Crystal & Space group & System & Theory & Workfunction [eV] \\
\hline
WCr & Pm$\bar{3}$m & (110) surface plane, d$_{slab}$ = 4.2 Å & r²SCAN & 4.69 \\
Ru2CoCu & P-6m2 & (11-20) surface, 5.2 Å film & r²SCAN & 4.43 \\
HfZrMoZn & F$\bar{4}$3m & (110) surface plane, d$_{slab}$ = 4.7 Å & HSEsol+SOC & 4.16 \\
NbTi2Te6 & C2/m & sheet, 1 layer & MS-PBEl & 4.62 \\
V$_{2}$W & P$\bar{3}$m1 & (10$\bar{1}$0) surface plane, d$_{slab}$ = 3.7 Å & GGA-PBEsol & 4.33 \\
Sc$_{4}$PS$_{4}$ & I4/m & (110) surface plane, d$_{slab}$ = 5.8 Å & LDA & 3.94 \\
La$_{3}$Cu & Imm2 & (100) surface plane, d$_{slab}$ = 3.6 Å & GGA-PBEsol & 2.96 \\
LiUN$_{2}$ & I4$_{1}$/amd & (001) surface plane, d$_{slab}$ = 11.0 Å & GGA-PBEsol & 1.81 \\